First-principles data

Compound	Case	Method	Remark	Result
Mn single atom + V_S(top) in free-standing 1T-TiS2 monolayer	-	RPBE on r2SCAN+rVV10 geometries	the same calculation in r2SCAN+rVV10 missed its lab check	transition-state energy for penetration relative to the free atom -0.97 eV; energy at the through-sheet saddle point with respect to an adatom on the defect-free sheet 2.05 eV
single W adatom on free-standing pristine monolayer 1H-MoS2 under 2% biaxial tensile strain	-	r2SCAN+rVV10	this method missed its lab check	transition-state energy for penetration relative to the free atom -2.19 eV; ΔETS for passing through the sheet (ref. bulk W) 6.17 eV
one Ti atom on free-standing monolayer 1H-MoTe2 with one Mo vacancy	-	rev-vdW-DF2 on r2SCAN+rVV10 geometries	the same calculation in r2SCAN+rVV10 missed its lab check; the top is a crossing of two electronic states	transition-state energy for penetration relative to the free atom -4.22 eV; energy at the through-sheet saddle point with respect to an adatom on the defect-free sheet -2.26 eV
one B atom on free-standing monolayer h-BN with a divacancy	-	rev-vdW-DF2 on r2SCAN+rVV10 geometries	r2SCAN+rVV10 missed the one such barrier measured; changing places with one of the sheet's atoms may be far easier; partly strain, at r2SCAN+rVV10's lattice constant	transition-state energy for permeation relative to the free atom -9.81 eV; energy relative to an adatom on the pristine sheet (at the transition state for passing through) -9.15 eV
one Na atom on free-standing graphene with a single C vacancy, at 2% biaxial tension	-	rev-vdW-DF2 on r2SCAN+rVV10 geometries	the same calculation in r2SCAN+rVV10 missed its lab check; the saddle is unconfirmed	transition-state energy for penetration relative to the free atom 2.89 eV
one H atom on free-standing graphene with a single C vacancy	-	HSE06-D3(BJ) on r2SCAN+rVV10 geometries	r2SCAN+rVV10 missed the one such barrier measured; partly strain, at r2SCAN+rVV10's lattice constant	transition-state energy for permeation relative to the free atom -3.83 eV; energy relative to ½ H2 (at the transition state for passing through) -1.57 eV; energy relative to an adatom on the pristine sheet (at the transition state for passing through) -3.05 eV
W single atom + V_Se(top) in free-standing 1T-PtSe2 monolayer	-	rev-vdW-DF2 on r2SCAN+rVV10 geometries	the same calculation in r2SCAN+rVV10 missed its lab check; may not be converged	transition-state energy for penetration relative to the free atom -3.20 eV
one Ru atom on free-standing graphene with a six-atom hole (one ring) whose 6 rim atoms each carry one F	-	RPBE on r2SCAN+rVV10 geometries	the same calculation in r2SCAN+rVV10 missed its lab check; the highest hop lies on one face, not in the crossing	transition-state energy for penetration relative to the free atom 0.12 eV; energy at the through-sheet saddle point with respect to an adatom on the defect-free sheet 1.04 eV
one O atom on free-standing monolayer 1H-MoS2 with O in place of one S of the upper face	-	rev-vdW-DF2 on r2SCAN+rVV10 geometries	r2SCAN+rVV10 missed the one such barrier measured; bonds of the sheet break open; changing places with one of the sheet's atoms may be far easier; partly strain, at r2SCAN+rVV10's lattice constant	transition-state energy for permeation relative to the free atom -0.39 eV; energy relative to ½ O2 (at the transition state for passing through) 2.67 eV; energy relative to an adatom on the pristine sheet (at the transition state for passing through) 3.23 eV
Ta adatom on freestanding h-BN monolayer with a one-ring, six-atom pore, 6 rim atoms each bonded to one H	-	r2SCAN+rVV10	this method missed its lab check	transition-state energy for penetration relative to the free atom -1.35 eV; ΔETS for passing through the sheet (ref. bulk Ta) 6.96 eV; energy at the through-sheet saddle point with respect to an adatom on the defect-free sheet -0.54 eV
one Cu atom on free-standing graphene with a six-atom hole (one ring) whose 6 rim atoms each carry one F	-	rev-vdW-DF2 on r2SCAN+rVV10 geometries	the same calculation in r2SCAN+rVV10 missed its lab check	transition-state energy for penetration relative to the free atom 0.64 eV; energy at the through-sheet saddle point with respect to an adatom on the defect-free sheet 1.02 eV
Re single atom + V_Se(top) in free-standing 1T-PtSe2 monolayer	-	r2SCAN+rVV10	this method missed its lab check; a second code binds it more weakly	transition-state energy for penetration relative to the free atom -3.52 eV
one Cr atom on free-standing monolayer 1H-MoS2 with O in place of both S atoms of one column	-	r2SCAN+rVV10	this method missed its lab check; the path crosses beside the opening	transition-state energy for penetration relative to the free atom 1.42 eV; ΔETS for passing through the sheet (ref. bulk Cr) 5.17 eV; energy at the through-sheet saddle point with respect to an adatom on the defect-free sheet 2.79 eV
one Cu atom on free-standing monolayer 1H-WS2 with two neighbouring empty S columns	-	HSE06+rVV10 on r2SCAN+rVV10 geometries	the same calculation in r2SCAN+rVV10 missed its lab check	transition-state energy for penetration relative to the free atom -1.01 eV; energy at the through-sheet saddle point with respect to an adatom on the defect-free sheet -0.05 eV
single bromine atom on an unsupported h-BN monolayer missing one nitrogen atom	the relaxed defect's two sides differ, and one is called the upper	HSE06-D3(BJ) on r2SCAN+rVV10 geometries	r2SCAN+rVV10 missed the one such barrier measured; partly strain, at r2SCAN+rVV10's lattice constant	transition-state energy for permeation relative to the free atom 2.49 eV; energy relative to ½ Br2 (at the transition state for passing through) 3.64 eV; energy relative to an adatom on the pristine sheet (at the transition state for passing through) 2.92 eV
one Ta atom on free-standing monolayer 1H-MoS2 with O in place of both S atoms of one column	-	r2SCAN+rVV10	this method missed its lab check	transition-state energy for penetration relative to the free atom -2.54 eV; ΔETS for passing through the sheet (ref. bulk Ta) 5.77 eV; energy at the through-sheet saddle point with respect to an adatom on the defect-free sheet 0.58 eV